Relaxed structures from a DFT study of CH3CHOH adsorbed on Ru(0001) precovered with 5.9 CH3 per nm²

They can include metastable forms and reference structures, such as a clean host or a free molecule. Learned potentials proposed many of the starting structures, and made any amorphous part.

A slab (C8H23ORu64), relaxed in rev-vdW-DF2 with the first 32 atoms held:
96
Lattice="10.8425 0 0 -5.4212 9.3898 0 0 0 22.5" pbc="T T F"
Ru 0 1.565 6
Ru 2.711 1.565 6
Ru 5.421 1.565 6
Ru 8.132 1.565 6
Ru -1.355 3.912 6
Ru 1.355 3.912 6
Ru 4.066 3.912 6
Ru 6.777 3.912 6
Ru -2.711 6.26 6
Ru 0 6.26 6
Ru 2.711 6.26 6
Ru 5.421 6.26 6
Ru -4.066 8.607 6
Ru -1.355 8.607 6
Ru 1.355 8.607 6
Ru 4.066 8.607 6
Ru 1.355 0.783 8.138
Ru 4.066 0.783 8.138
Ru 6.777 0.783 8.138
Ru 9.487 0.783 8.138
Ru 0 3.13 8.138
Ru 2.711 3.13 8.138
Ru 5.421 3.13 8.138
Ru 8.132 3.13 8.138
Ru -1.355 5.477 8.138
Ru 1.355 5.477 8.138
Ru 4.066 5.477 8.138
Ru 6.777 5.477 8.138
Ru -2.711 7.825 8.138
Ru 0 7.825 8.138
Ru 2.711 7.825 8.138
Ru 5.421 7.825 8.138
Ru 8.133 1.572 10.244
Ru -2.709 6.257 10.241
Ru 2.716 6.262 10.243
Ru 0.008 1.568 10.27
Ru 2.711 1.572 10.283
Ru 5.422 1.568 10.263
Ru -1.343 3.9 10.269
Ru 1.351 3.898 10.285
Ru 4.082 3.91 10.268
Ru 6.777 3.91 10.259
Ru 5.424 6.247 10.252
Ru 0.007 6.251 10.258
Ru -4.065 8.599 10.273
Ru -1.347 8.595 10.271
Ru 1.353 8.603 10.263
Ru 4.078 8.601 10.268
Ru 1.362 0.734 12.347
Ru 4.066 0.753 12.298
Ru 6.802 0.797 12.32
Ru 9.436 0.806 12.315
Ru 2.729 3.146 12.337
Ru 8.119 3.106 12.331
Ru -1.38 5.48 12.318
Ru 1.389 5.506 12.324
Ru 4.054 5.523 12.325
Ru 6.796 5.492 12.33
Ru -2.696 7.779 12.329
Ru 2.716 7.803 12.329
Ru 0 3.147 12.387
Ru 5.372 3.111 12.389
Ru 0.005 7.856 12.369
Ru 5.445 7.884 12.357
C -2.687 6.187 14.045
C 2.732 6.291 14.044
C 8.086 1.587 14.056
H 1.155 0.344 14.337
C -4.971 8.834 14.253
H 8.066 2.658 14.405
C 4.712 2.846 14.432
H 7.179 1.112 14.501
O 3.247 3.165 14.473
C 0.07 3.258 14.544
H -1.809 5.64 14.474
H 7.242 5.699 14.474
H 1.828 5.786 14.467
H 3.616 5.763 14.478
H -2.639 7.217 14.475
H 2.743 7.324 14.479
C -0.064 8.175 14.506
H 8.967 1.133 14.553
H 4.789 1.774 14.698
H -0.869 8.861 14.824
H 4.964 9.144 14.792
H 2.761 2.435 14.907
H 0.865 3.926 14.903
H -4.456 8.067 14.852
H 0.886 8.557 14.908
H 0.247 2.253 14.963
H -0.885 3.623 14.95
H -0.261 7.195 14.968
H 5.312 4.747 15.314
C 5.379 3.669 15.52
H 6.444 3.406 15.594
H 4.913 3.474 16.504

A slab (C8H23ORu64), relaxed in rev-vdW-DF2 with the first 32 atoms held:
96
Lattice="10.8425 0 0 -5.4212 9.3898 0 0 0 22.5" pbc="T T F"
Ru 0 1.565 6
Ru 2.711 1.565 6
Ru 5.421 1.565 6
Ru 8.132 1.565 6
Ru -1.355 3.912 6
Ru 1.355 3.912 6
Ru 4.066 3.912 6
Ru 6.777 3.912 6
Ru -2.711 6.26 6
Ru 0 6.26 6
Ru 2.711 6.26 6
Ru 5.421 6.26 6
Ru -4.066 8.607 6
Ru -1.355 8.607 6
Ru 1.355 8.607 6
Ru 4.066 8.607 6
Ru 1.355 0.783 8.138
Ru 4.066 0.783 8.138
Ru 6.777 0.783 8.138
Ru 9.487 0.783 8.138
Ru 0 3.13 8.138
Ru 2.711 3.13 8.138
Ru 5.421 3.13 8.138
Ru 8.132 3.13 8.138
Ru -1.355 5.477 8.138
Ru 1.355 5.477 8.138
Ru 4.066 5.477 8.138
Ru 6.777 5.477 8.138
Ru -2.711 7.825 8.138
Ru 0 7.825 8.138
Ru 2.711 7.825 8.138
Ru 5.421 7.825 8.138
Ru 0.002 1.565 10.247
Ru 2.718 1.564 10.264
Ru 5.428 1.569 10.262
Ru 8.136 1.57 10.275
Ru -1.34 3.912 10.276
Ru 1.365 3.906 10.251
Ru 4.081 3.906 10.257
Ru 6.773 3.899 10.277
Ru 5.409 6.247 10.257
Ru -2.694 6.25 10.269
Ru 0.007 6.269 10.253
Ru 2.715 6.251 10.265
Ru -4.073 8.607 10.275
Ru -1.34 8.59 10.267
Ru 1.344 8.608 10.268
Ru 4.078 8.612 10.266
Ru 1.388 0.761 12.33
Ru 4.031 0.761 12.315
Ru 6.808 0.776 12.328
Ru 9.459 0.77 12.333
Ru 0.053 3.119 12.328
Ru 2.714 3.16 12.335
Ru 8.178 3.167 12.344
Ru -1.368 5.425 12.35
Ru 1.354 5.431 12.333
Ru 6.757 5.487 12.311
Ru 5.406 7.799 12.324
Ru -2.712 7.861 12.321
Ru 2.698 7.868 12.305
Ru 5.415 3.082 12.386
Ru 4.095 5.527 12.369
Ru -0.008 7.777 12.381
C 8.152 0.072 14.047
C 2.652 0.001 14.053
C 1.446 3.861 14.068
C -1.926 4.53 14.249
C 4.845 6.334 14.217
H 5.128 7.464 14.217
H 8.413 3.508 14.349
H 1.749 0.517 14.478
H 3.542 0.499 14.504
H 7.272 0.601 14.49
H 9.062 0.567 14.481
C 5.418 2.791 14.545
H 0.586 3.266 14.466
H 2.36 3.389 14.51
H 1.372 4.883 14.512
O 6.172 5.73 14.467
C -0.009 7.645 14.527
H -2.792 8.352 14.473
H 2.705 8.428 14.463
H 6.001 4.791 14.712
H 5.278 1.738 14.835
H -0.995 4.407 14.819
H -2.585 5.224 14.785
H -0.913 7.147 14.906
H 0.863 7.08 14.895
H 6.375 3.086 15.019
H 4.593 3.348 15.017
H 0.04 8.66 14.953
H 3.047 6.71 15.383
C 4.008 6.19 15.483
H 3.782 5.13 15.679
H 4.543 6.596 16.359

A slab (C8H23ORu64), relaxed in rev-vdW-DF2 with the first 32 atoms held:
96
Lattice="10.8425 0 0 -5.4212 9.3898 0 0 0 22.5" pbc="T T F"
Ru 0 1.565 6
Ru 2.711 1.565 6
Ru 5.421 1.565 6
Ru 8.132 1.565 6
Ru -1.355 3.912 6
Ru 1.355 3.912 6
Ru 4.066 3.912 6
Ru 6.777 3.912 6
Ru -2.711 6.26 6
Ru 0 6.26 6
Ru 2.711 6.26 6
Ru 5.421 6.26 6
Ru -4.066 8.607 6
Ru -1.355 8.607 6
Ru 1.355 8.607 6
Ru 4.066 8.607 6
Ru 1.355 0.783 8.138
Ru 4.066 0.783 8.138
Ru 6.777 0.783 8.138
Ru 9.487 0.783 8.138
Ru 0 3.13 8.138
Ru 2.711 3.13 8.138
Ru 5.421 3.13 8.138
Ru 8.132 3.13 8.138
Ru -1.355 5.477 8.138
Ru 1.355 5.477 8.138
Ru 4.066 5.477 8.138
Ru 6.777 5.477 8.138
Ru -2.711 7.825 8.138
Ru 0 7.825 8.138
Ru 2.711 7.825 8.138
Ru 5.421 7.825 8.138
Ru 5.426 6.257 10.248
Ru -1.361 8.614 10.246
Ru 0 1.554 10.256
Ru 2.724 1.564 10.259
Ru 5.422 1.574 10.279
Ru 8.153 1.558 10.258
Ru -1.351 3.924 10.262
Ru 1.352 3.914 10.252
Ru 4.077 3.909 10.264
Ru 6.782 3.912 10.279
Ru 0.006 6.248 10.265
Ru 2.711 6.241 10.27
Ru -2.696 6.26 10.273
Ru -4.071 8.603 10.266
Ru 1.364 8.6 10.267
Ru 4.077 8.615 10.274
Ru 1.335 0.819 12.329
Ru 4.062 0.759 12.332
Ru 6.794 0.782 12.308
Ru 0.033 3.123 12.321
Ru 2.68 3.12 12.316
Ru 8.152 3.123 12.32
Ru 4.114 5.483 12.325
Ru 6.758 5.511 12.331
Ru -0.054 7.847 12.31
Ru 2.706 7.768 12.324
Ru 5.421 7.806 12.34
Ru -2.686 7.855 12.337
Ru 9.435 0.783 12.376
Ru 5.406 3.113 12.383
Ru -1.354 5.47 12.376
Ru 1.379 5.535 12.353
C 1.341 2.356 14.047
C 5.465 6.317 14.065
C -1.401 8.708 14.073
H 7.353 0.711 14.246
C 8.448 1.085 14.245
C 1.856 6.479 14.241
H 2.488 7.426 14.326
O 8.361 2.545 14.435
H 3.965 0.353 14.497
H 1.361 1.311 14.462
H 0.444 2.848 14.499
H 2.234 2.881 14.473
C 5.358 2.998 14.547
C -1.448 5.343 14.523
H 4.596 5.778 14.509
H 6.38 5.856 14.507
H 5.434 7.366 14.467
H -2.306 8.17 14.467
H -0.515 8.228 14.542
H 2.438 5.729 14.804
H 0.937 6.708 14.798
H 5.661 2.006 14.927
H 7.53 2.766 14.916
H 4.349 3.184 14.947
H -0.738 4.593 14.898
H -2.451 5.056 14.875
H 6.005 3.779 14.987
H -1.196 6.311 14.976
H 3.665 8.774 15.432
C 9.069 0.48 15.496
H 10.104 0.832 15.613
H 8.503 0.766 16.402

A slab (C8H23ORu64), relaxed in rev-vdW-DF2 with the first 32 atoms held:
96
Lattice="10.8425 0 0 -5.4212 9.3898 0 0 0 22.5" pbc="T T F"
Ru 0 1.565 6
Ru 2.711 1.565 6
Ru 5.421 1.565 6
Ru 8.132 1.565 6
Ru -1.355 3.912 6
Ru 1.355 3.912 6
Ru 4.066 3.912 6
Ru 6.777 3.912 6
Ru -2.711 6.26 6
Ru 0 6.26 6
Ru 2.711 6.26 6
Ru 5.421 6.26 6
Ru -4.066 8.607 6
Ru -1.355 8.607 6
Ru 1.355 8.607 6
Ru 4.066 8.607 6
Ru 1.355 0.783 8.138
Ru 4.066 0.783 8.138
Ru 6.777 0.783 8.138
Ru 9.487 0.783 8.138
Ru 0 3.13 8.138
Ru 2.711 3.13 8.138
Ru 5.421 3.13 8.138
Ru 8.132 3.13 8.138
Ru -1.355 5.477 8.138
Ru 1.355 5.477 8.138
Ru 4.066 5.477 8.138
Ru 6.777 5.477 8.138
Ru -2.711 7.825 8.138
Ru 0 7.825 8.138
Ru 2.711 7.825 8.138
Ru 5.421 7.825 8.138
Ru 6.788 3.909 10.245
Ru -2.699 6.262 10.247
Ru 5.436 6.267 10.249
Ru 0.014 1.566 10.269
Ru 2.724 1.564 10.251
Ru 5.417 1.557 10.274
Ru 8.127 1.563 10.275
Ru -1.369 3.9 10.256
Ru 1.366 3.894 10.285
Ru 4.054 3.897 10.269
Ru 0.021 6.248 10.268
Ru 2.711 6.264 10.275
Ru -4.054 8.601 10.261
Ru -1.357 8.623 10.274
Ru 1.379 8.605 10.278
Ru 4.063 8.587 10.27
Ru 9.524 0.738 12.306
Ru 1.35 0.759 12.322
Ru -0.056 3.141 12.329
Ru 5.446 3.193 12.319
Ru 1.375 5.43 12.344
Ru -1.357 5.523 12.298
Ru 4.127 5.487 12.302
Ru 6.771 5.467 12.311
Ru -2.669 7.802 12.337
Ru -0.017 7.798 12.296
Ru 5.443 7.863 12.331
Ru 4.129 0.816 12.381
Ru 6.74 0.802 12.356
Ru 2.694 3.138 12.404
Ru 8.183 3.123 12.355
Ru 2.701 7.811 12.396
C -5.335 9.323 14.048
C 5.571 4.799 14.058
C -1.372 6.976 14.054
C 5.231 0.891 14.255
H 6.377 0.854 14.332
C -1.676 3.095 14.271
H 1.014 0.421 14.447
H -0.552 3.216 14.361
H 6.499 5.323 14.428
H 10.063 0.439 14.524
C 2.431 3.694 14.477
H 5.576 3.801 14.55
O 1.539 4.902 14.483
H 4.725 5.388 14.483
H -1.392 5.97 14.531
H -2.253 7.541 14.47
H -0.463 7.479 14.459
H 5.524 8.279 14.466
C 2.591 7.809 14.552
H 4.97 1.816 14.79
H 8.93 2.174 14.825
H -2.072 3.958 14.832
H 3.411 4.052 14.814
H 4.911 0.034 14.868
H 1.996 5.646 14.929
H 1.603 7.505 14.937
H 3.369 7.147 14.978
H 2.776 8.815 14.959
H 0.916 2.357 15.332
C 1.928 2.728 15.531
H 2.606 1.861 15.576
H 1.919 3.209 16.527

A slab (C8H23ORu64), relaxed in rev-vdW-DF2 with the first 32 atoms held:
96
Lattice="10.8425 0 0 -5.4212 9.3898 0 0 0 22.5" pbc="T T F"
Ru 0 1.565 6
Ru 2.711 1.565 6
Ru 5.421 1.565 6
Ru 8.132 1.565 6
Ru -1.355 3.912 6
Ru 1.355 3.912 6
Ru 4.066 3.912 6
Ru 6.777 3.912 6
Ru -2.711 6.26 6
Ru 0 6.26 6
Ru 2.711 6.26 6
Ru 5.421 6.26 6
Ru -4.066 8.607 6
Ru -1.355 8.607 6
Ru 1.355 8.607 6
Ru 4.066 8.607 6
Ru 1.355 0.783 8.138
Ru 4.066 0.783 8.138
Ru 6.777 0.783 8.138
Ru 9.487 0.783 8.138
Ru 0 3.13 8.138
Ru 2.711 3.13 8.138
Ru 5.421 3.13 8.138
Ru 8.132 3.13 8.138
Ru -1.355 5.477 8.138
Ru 1.355 5.477 8.138
Ru 4.066 5.477 8.138
Ru 6.777 5.477 8.138
Ru -2.711 7.825 8.138
Ru 0 7.825 8.138
Ru 2.711 7.825 8.138
Ru 5.421 7.825 8.138
Ru 0.017 1.548 10.268
Ru 2.702 1.56 10.274
Ru 5.445 1.576 10.278
Ru 8.124 1.559 10.258
Ru -1.348 3.916 10.262
Ru 1.359 3.91 10.268
Ru 4.081 3.903 10.26
Ru 6.768 3.91 10.25
Ru 0.016 6.246 10.279
Ru 2.705 6.248 10.261
Ru 5.434 6.247 10.268
Ru -2.709 6.256 10.254
Ru -4.058 8.616 10.263
Ru -1.356 8.606 10.277
Ru 1.362 8.616 10.264
Ru 4.072 8.608 10.254
Ru 4.075 0.774 12.296
Ru 9.487 0.826 12.329
Ru -0.042 3.107 12.315
Ru 2.722 3.15 12.325
Ru 8.144 3.098 12.318
Ru -1.388 5.503 12.337
Ru 4.085 5.513 12.312
Ru 6.8 5.475 12.339
Ru -2.718 7.778 12.338
Ru 0.006 7.817 12.305
Ru 2.746 7.808 12.314
Ru 5.389 7.809 12.315
Ru 6.774 0.718 12.383
Ru 1.378 0.75 12.388
Ru 5.373 3.111 12.397
Ru 1.311 5.479 12.362
C 9.447 2.351 14.042
C 4.11 7.022 14.048
C -2.735 6.251 14.08
C 4.622 2.811 14.397
H 8.532 2.862 14.45
O 3.201 3.248 14.446
H 4.109 5.967 14.431
C 6.661 0.242 14.482
C 1.544 0.663 14.539
H 9.451 1.324 14.492
H -0.516 2.889 14.476
H -1.86 5.74 14.546
C 1.037 5.668 14.486
H 7.196 5.728 14.476
H -2.756 7.283 14.512
H 3.214 7.499 14.504
H 5.003 7.513 14.509
H 4.597 1.722 14.608
H 0.801 6.695 14.815
H 0.334 9.072 14.786
H 2.583 0.507 14.886
H 2.67 2.56 14.903
H 0.248 5.005 14.875
H 1.992 5.362 14.938
H 2.113 9.084 14.863
H 6.636 1.218 14.987
H 1.14 1.592 14.984
H -4.472 9.23 14.965
H 5.332 4.604 15.403
H 6.419 3.209 15.539
C 5.362 3.512 15.525
H 4.918 3.262 16.507
